According to r2SCAN, AgSnGeS4 (No. 74) has a plasma frequency of 2.24 eV, a √⟨v_F²⟩ of 3.20 ×10⁵ m/s, a λ × ρ_0 of 32.4 ×10⁻¹⁶ Ω m², a ħω_p,min of 2.06 eV, a highest plasma frequency ω_p in any direction of 2.39 eV and a ρ × λ (best axis) of 29.5 ×10⁻¹⁶ Ω m².
According to r2SCAN, LaRuO4F (No. 12) has a calculated E_gap of 1.0 eV.